First-principles data

At the rev-vdW-DF2//r²SCAN+rVV10 level, the reaction Si-H* + GeH4 → Si-GeH3* + H2 on H-passivated Si(110) with a single H bonded to every outermost Si atom (lateral cell area: 1.25 nm²) (remark: r2SCAN+rVV10 missed its lab check on barriers) shows an activation energy from the adsorbed state of 2.20 eV and a ΔE‡ relative to the separated reactants of 2.05 eV. At the RPBE//r²SCAN+rVV10 level, the etch step (*CH2)(*O)2SiF + HF(g) + H2O(g) → (*CH2)(*O)SiF2 + *OH + H2O(g) (HF breaking the Si-O back bond, with H2O as the proton's relay; CH2 in place of one of the site's O neighbours) on single-silanol-terminated (101) surface of α-cristobalite SiO2 with a hydroxyl density of 4.9 nm⁻² (periodic slab with a lateral area of 1.63 nm²) (remark: r2SCAN+rVV10 missed its lab check on barriers) shows an activation barrier relative to the adsorbed reactants of 1.87 eV, a saddle-point energy relative to the separated-reactant asymptote of 1.08 eV and a ΔE‡_rev (adsorbed products → TS) of 0.65 eV.